Simulation summary

| crystal | case | functional | remark | result |
|---|---|---|---|---|
| amorphous HfO2 with 6.7 F per nm² | reaction Ru(tmm)(CO)3 → Ru(tmm)(CO)2* + CO (Ru(tmm)(CO)3 = tricarbonyl(trimethylenemethane)ruthenium) at a full inhibitor layer of aniline (bound by aniline → aniline*; 3.3 per nm²), less one molecule per cell,, 1.19 nm² cell | optB88-vdW//r2SCAN+rVV10 | not checked against measurements; one patch of a glass that a learned potential made; the slab has a lower form | transition-state energy (relative to the separated reactants) 0.97 eV; activation barrier (from the adsorbed state) 1.93 eV; shift of the transition-state energy by the inhibitor (inhibited less uninhibited surface, each at its best site) 0.40 eV; reaction energy (from the separated reactants to the adsorbed products) 0.67 eV; reaction energy (from the separated reactants to the separated products) 1.06 eV |
| amorphous SiO2 surface with an OH density of 4.1 nm⁻² | reaction C2F3O2* + H2 → CF3COOH + H* at a full inhibitor layer of CF3COOH (bound by CF3COOH + OH* → C2O2F3* + H2O; 3.4 per nm²), 1.45 nm² cell, gas at 10 Pa | transition-state theory on r2SCAN+rVV10 | this method missed its lab check on layers' densities and losses; one patch of a glass that a learned potential made; the slab has a lower form | log10 of the rate constant of desorption of the gaseous product in s⁻¹ (250 °C) 12.8; log10 of the reaction probability per collision (250 °C) -21.0 |